According to r2SCAN+rVV10, an unsupported (111) nanosheet comprising 5 cationic layers of orthorhombic Pca21-ZrO<sub>2</sub> (polar axis c, with 1 × (O replaced by 2 Cl) on each face per 46 Å² cell) (remark: not checked against measurements; it may have no barrier to the lower form; only metastable) has a mean d(M–O_4c) at the P⁻ surface of 2.18 Å and a mean Bader charge on O atoms coordinated to 4 cations on the negatively poled surface of -1.33 e.
According to r2SCAN on r2SCAN+rVV10 geometries, AlN(0001) with its top Al layer fully capped by OH and H<sub>2</sub>O in a 3:1 ratio (remark: the slab has an unscreened polarization field; the surface is metastable, as it has a lower form) has a local electronic dielectric constant ε<sub>el</sub> (middle of a thin slab, out of plane) of 4.3.